Simulation summary

[DFT-LDA] Rh8CoNi (space group P2/m): electronic density of states near the Fermi level (within about 0.4 eV) = 1.407 states/eV per atom, near-E_F spin polarization = -7.55 %, maximum local spin moment = 1.610 μ_B
[HSE] ScAlB₄ (space group #47): electronic density of states near the Fermi level (within about 0.4 eV) = 0.164 states/eV per atom
[r²SCAN] KSe₄S₄ (space group #82): electronic density of states near the Fermi level (within about 0.4 eV) = 0.414 states/eV per atom, largest normal-mode wavenumber at the simulation cell's Brillouin-zone center = 500.9 cm⁻¹
[MS1] MnIrBr₆ (space group #148): electronic density of states near the Fermi level (within about 0.4 eV) = 0.672 states/eV per atom, maximum local spin moment = 4.385 μ_B
[HSE] Sr2Ag3In (space group Cm): electronic density of states near the Fermi level (within about 0.4 eV) = 0.466 states/eV per atom
[HSE] Y₂La₄Pd₃Pt₃ (space group #139), constrained to the Ca₂La₄Pd₃Pt₃ lattice: electronic density of states near the Fermi level (within about 0.4 eV) = 0.598 states/eV per atom
[r²SCAN] Ta₂Nb (space group #12): electronic density of states near the Fermi level (within about 0.4 eV) = 1.316 states/eV per atom
[GGA-PBEsol] V₃CrMo (space group #63): electronic density of states near the Fermi level (within about 0.4 eV) = 1.120 states/eV per atom, Voigt–Reuss–Hill shear modulus = 48.34 GPa, aggregate Young's modulus Y (VRH) = 135.4 GPa, largest normal-mode wavenumber at the simulation cell's Brillouin-zone center = 302.4 cm⁻¹, mixing enthalpy with respect to I4/mmm V₃Cr₂ and I4/mmm V₃Mo₂ = 19.28 meV/atom, Poisson's ratio ν_H in the Hill approximation = 0.401
[r2SCAN+D4] Cu₂SO (space group #69): electronic density of states near the Fermi level (within about 0.4 eV) = 0.464 states/eV per atom
[MS1] MgZn₂Ge₃As₆ (space group #5): electronic density of states near the Fermi level (within about 0.4 eV) = 0.086 states/eV per atom
[HSE] VAu₅ (space group #38) (remark: doubtful: this method may have relaxed the cell to another structure than the given one): electronic density of states near the Fermi level (within about 0.4 eV) = 0.287 states/eV per atom, near-E_F spin polarization = 7.94 %
[WC] HfZrAl (space group #6): electronic density of states near the Fermi level (within about 0.4 eV) = 0.795 states/eV per atom